Computed values

cubic hafnium(III) nitride (#225), bromine trapped by the hafnium vacancy, Br coordinated by 6 N and 4 Hf
functional: r²SCAN
ħω_min of the three Br normal modes (frozen host): 24 meV
second-lowest of the three local vibrational mode energies of Br (host atoms fixed): 24 meV
highest vibrational mode energy ħω of Br (host atoms fixed): 29 meV